InAlS3 in #159 by r2SCAN+rVV10 => interlayer slip barrier per unit area 0.43 meV/Å²
(010)-oriented LaNi2Zn3 surface in #38, no spin by r2SCAN meta-GGA => WF 3.69 eV
TaNbO5 in #8 by the RPA on the rivals' mixture (on r2SCAN's orbitals) => energy relative to the competing phase assemblage in the random-phase approximation 22 meV/atom
Cd2TaN3 in #36 by r2SCAN meta-GGA => bulk modulus 132 GPa
LaInTi2Sb2O12 in #13 by G0W0@r2SCAN => theoretical difference between the direct and fundamental G0W0 band gaps without excitonic effects 0.09 eV
rutile-type ZrO2, He_i center by r2SCAN meta-GGA => change in total magnetic moment of the cell on adding one He atom 0.00 μ_B
(20-1)-oriented CaSi4O9 surface in #5 by r2SCAN meta-GGA => surface formation energy 1.42 J/m2
Li4GaAl3Te4Se4 in #1 by HSE06+D3 => theoretical bandgap energy 2.98 eV
LuY2Ni in #62 by r2SCAN meta-GGA => volume 25.7 Å³ per atom
Rb2BaPt2(CN)8 in #123 by HSE06 hybrid DFT => theoretical bandgap energy 3.15 eV
Zn2TiO4 in R-3, (21-31) surface, against: CdTe by HSE06, as a correction to r2SCAN+rVV10 => ionization energy I from DFT-HSE06 8.25 eV, depth of the HSE06 conduction band minimum below the vacuum level 3.12 eV
Ni6Ga2O9 in #148 by r2SCAN+U => maximum on-site magnetic moment 1.65 μ_B, saturation magnetization 0.00 T, energy gain of the FM state over the most stable alternative spin configuration -58.8 meV per magnetic atom
TaPtAl in F-43m by r2SCAN meta-GGA => ΔHf -0.78 eV/atom
K2TaNbO4 in #51 by HSE06 with spin-orbit coupling => HSE06 direct–fundamental gap difference including SOC 0.17 eV, decrease in the HSE06 bandgap on including SOC 0.01 eV
Na4CaCr3O12 in #206 by r2SCAN meta-GGA => density 3.01 g/cm3, energy relative to the most stable decomposition products 20 meV/atom, cohesion energy 4.73 eV/atom
(11-2)-oriented Ba3Sr6Mg6Cu6As4P8 surface in #12 by r2SCAN meta-GGA => surface formation energy 0.80 J/m2